DFT results

Mg(NO3)2·2H2O (P21/c)
functional: r2SCAN+rVV10
c-axis hole effective mass: 4.6 m0
a-axis hole mass m_h,a: 13 m0